Simulation summary

Lu1 Nb1 O8 Sc1 Ta1 (P2), +1.5% (010) biaxial strain
functional: DFT (PBEsol)
remark: doubtful
hole effective mass (harmonic mean over directions): 2.250 m0

intermetallic ScNiBi (F4̄3m), in the ScNiSb lattice
functional: DFT (PBEsol)
shear modulus (VRH average): 70.65 GPa
isotropic Young's modulus in the Voigt–Reuss–Hill (VRH) scheme: 180.3 GPa
elastic constant C11: 240.2 GPa
elastic constant C12: 81.22 GPa
elastic constant C44: 65.30 GPa